First-principles data

| Compound | Space group | Case | Functional | Remark | Result |
|---|---|---|---|---|---|
| B2FeW2 | P4/mbm | Ni incorporated on the Fe sublattice (Ni_Fe), 1 in 6 | optB88-vdW | doubtful: it includes the strain energy of another functional's geometry | substitution energy 0.2 eV |
| (010) Ba2GeO2Te2 surface | P21/m | 12.8 Å film | hybrid DFT (HSE06) | - | computed VBM–CBM gap 2.1 eV |
| Si | Ia-3 | neutral O interstitial (O_i), 32-atom cell, from the pure elements | DFT (PBEsol) | doubtful | formation energy -3.1 eV |
| CNb2STe | P3m1 | - | r²SCAN+D3(BJ) | - | cell parameter a 3.333 angstrom; unit-cell parameter c 9.090 angstrom |
| Ti2Ga | Cmcm | (001) surface, 11.3 Å film | DFT (r2SCAN) | - | surface formation energy 2.0 J/m^2 |
| K2NaRhH6 | P-3m1 | neutral H vacancy, 30-atom cell | Hartree-Fock | - | net spin magnetic moment per cell 1 Bohr magnetons; highest spin magnetic moment among all atomic sites 0.352 Bohr magnetons |
| PdIn | Pm-3m | Ru substituting for Pd, 1 in 16 | hybrid DFT (HSE06) | - | substitution energy 1.3 eV |
| (001) AsRuSe surface | P21/c | 14.1 Å film | DFT (LDA) | - | vacuum work function 5.1 eV |